Computed values

LuSc<sub>2</sub>InN<sub>4</sub> (No. 47); PBEsol; formation energy -1.42 eV atom⁻¹